1. ordered BeTe0.5Se0.5 [P-4m2], conduction-band electrons: r2SCAN + spin-orbit coupling Seebeck coefficient at 600 K (doping 1e+18 per cm³) -470 μV/K, Seebeck coefficient at 600 K (doping 1e+19 per cm³) -278 μV/K, Seebeck coefficient at 600 K (doping 1e+20 per cm³) -130 μV/K
2. YSc5N6 [C2/m], T = 600 K: DFT-r2SCAN lattice thermal conductivity 7.0 W/(m K), isotopically pure lattice thermal conductivity 7.0 W/(m K), lattice thermal conductivity in 100 nm grains 5.1 W/(m K), lattice thermal diffusivity 2.2 mm²/s, isochoric heat capacity 3.23 MJ/(m³ K), heat capacity weighted anharmonic linewidth percent of frequency 3.9
3. β-LiAsSe2: r2SCAN + spin-orbit coupling (remark: The undoped crystal's own electrons and holes change the coefficient by 10 μV/K or more up to 10¹⁹ per cm³ at 900 K, and the second set's often at heavier doping and lower temperature too. Those values, of which some even have their sign reversed, hang on the gap, and on giving electrons and holes the same relaxation time. r2SCAN usually makes a gap too narrow. HSE06 gives these bands a gap of 1.21 eV) undoped Seebeck coefficient (600 K) -413 μV/K, undoped Seebeck coefficient (900 K) -335 μV/K
4. AlSiTe [R-3m], Te 3d core level, reference: NiTe2, in space group 164: DFT-r2SCAN binding energy from the valence band top 573.05 eV, binding energy shift 0.43 eV, initial state part of the shift -0.69 eV, screening part of the shift 1.11 eV
5. Sr2ZnCoO2Se2 [P3m1], T = 600 K: DFT-r2SCAN cubic forces at classical thermal displacements percent of harmonic 30, four phonon percent of heat carrying phonons scattering 17, tunnelling percent of conductivity 5
6. Ca3Cu2O5 [Immm], O 1s photoelectron line: DFT-HSE06 binding energy from the valence band top 526.91 eV
7. rhombohedral KNbO3 [R3m]: DFT-r2SCAN powder d 16.7 pm/V, largest d with pump and harmonic polarised alike 21.5 pm/V, Miller ratio 0.288 pm/V
8. Sr3In2As4 [C2/c], at 300 K: r2SCAN+rVV10 lattice thermal conductivity 1.1 W/(m K), isotopically pure lattice thermal conductivity 1.1 W/(m K), lattice thermal conductivity in 100 nm grains 0.85 W/(m K), lattice thermal diffusivity 0.78 mm²/s, isochoric heat capacity 1.38 MJ/(m³ K), heat capacity weighted anharmonic linewidth percent of frequency 2.7
9. La2ZrS5 [Pnma]: HSE06 + spin-orbit coupling undoped carriers of each sign (900 K) 5.5e+14 per cm³
10. Zn3Ta2O8 [C2/c]: DFT-r2SCAN mean on site force constant (Zn) 174 N/m, mean on site force constant (Ta) 532 N/m, mean on site force constant (O) 239 N/m
11. K2LiAlP2 [Ibam], conduction-band electrons: r2SCAN + spin-orbit coupling highest power factor over relaxation time (300 K) 14 ×10¹⁰ W/(m K² s), highest power factor over relaxation time (600 K) 35 ×10¹⁰ W/(m K² s), highest power factor over relaxation time (900 K) 53 ×10¹⁰ W/(m K² s)
12. Nb2Ni [I4/mcm]: DFT-r2SCAN phonon energy below which half of the resistivity at 77 K lies 16 meV